First-principles data

| crystal | case | functional | remark | reaction energy for dissociation at 0 K [eV] |
|---|---|---|---|---|
| the gas-phase dissociation SiF3(dmae)⁺ (rearranged) → SiF2(dmae) + F⁺ | dmae: 2-dimethylaminoethoxo | ωB97M-V//ωB97X-D3(BJ) | not checked against measurements | 16.26 |
| the gas-phase dissociation TiHF3⁻ → TiHF2 + F⁻ | - | ωB97M-V//ωB97X-D3(BJ) | not checked against measurements | 4.17 |
| the gas-phase dissociation HfHF2⁺ → HfHF⁺ + F | - | ωB97M-V//ωB97X-D3(BJ) | not checked against measurements | 6.52 |
| breakup of the free negative ion SiHF2Br⁻ into SiHF2⁻ and Br fragments | - | ωB97M-V//ωB97X-D3(BJ) | not checked against measurements | 2.49 |
| gas-phase dissociation BMe2(NHMe)⁺ → BMe(NHMe)⁺ + CH3 | - | ωB97M-V//ωB97X-D3(BJ) | not checked against measurements | 1.23 |
| the gas-phase dissociation SiF2Cl⁻ → SiF2 + Cl⁻ | - | ωB97M-V//ωB97X-D3(BJ) | not checked against measurements | 1.65 |
| gas-phase dissociation W(NtBu)(NMe2)⁻ → W(NMe2) + NtBu⁻ | - | ωB97M-V//ωB97X-D3(BJ) | not checked against measurements; far from the other functionals; a ground state's spin is unsure | 6.04 |
| gas-phase dissociation [(LiH)2]⁺ → LiH⁺ (as loosely held pieces) + LiH | - | ωB97M-V//ωB97X-D3(BJ) | not checked against measurements | 2.53 |
| Cu⁻ + I dissociation channel of gas-phase CuI⁻ | - | ωB97M-V//ωB97X-D3(BJ) | not checked against measurements; includes a large, rough spin-orbit shift | 3.03 |
| the gas-phase dissociation SiH2(NH2)⁺ → SiH2⁺ + NH2 | - | ωB97M-V//ωB97X-D3(BJ) | not checked against measurements | 5.82 |
| gas-phase dissociation PtHMe3⁻ → PtMe3⁻ + H | - | ωB97M-V//ωB97X-D3(BJ) | not checked against measurements | 1.94 |
| gas-phase dissociation Ta(NEt)Br3⁻ → Ta(NEt)Br2 + Br⁻ | - | ωB97M-V//ωB97X-D3(BJ) | not checked against measurements | 2.36 |